DFT results

We ran HSE06+D3(BJ) on C22H18O2 in P-1 and found that its computed band gap is 3.06 eV.